Computed values

Q: What does r2SCAN meta-GGA give for Re2RuIr (P-6m2, hexagonal)?
A: The mass density is 19.46 g/cc, the E_hull (compound itself excluded from the hull) is 83 meV atom⁻¹, the atomisation energy per atom is 7.28 eV per atom and the D(EF) is 0.71 per eV per atom.

Task: estimate the r2SCAN meta-GGA result for VRuRh3Ir (Amm2, orthorhombic).
Answer: mass density 13.28 g/cc, E_hull (compound itself excluded from the hull) 52 meV atom⁻¹, atomisation energy per atom 6.00 eV per atom and D(EF) 0.83 per eV per atom